{"formula": "rhombohedral AgS2Sb", "sg": "R-3m", "xc": "a search for other structures (r2SCAN, from learned potentials' guesses)", "energy of the lowest competing structure found in a search relative to this crystal [meV/atom]": -37}
{"formula": "rhombohedral Be5MgN4", "sg": "R3m", "xc": "a search for other structures (r2SCAN, from learned potentials' guesses)", "energy of the lowest competing structure found in a search relative to this crystal [meV/atom]": 26}
{"formula": "rhombohedral BBe4LiN4", "sg": "R-3m", "xc": "a search for other structures (r2SCAN, from learned potentials' guesses)", "energy of the lowest competing structure found in a search relative to this crystal [meV/atom]": -53}
{"formula": "tetragonal Al8Fe7", "sg": "P4/mmm", "xc": "a search for other structures (r2SCAN, from learned potentials' guesses)", "energy of the lowest competing structure found in a search relative to this crystal [meV/atom]": -31}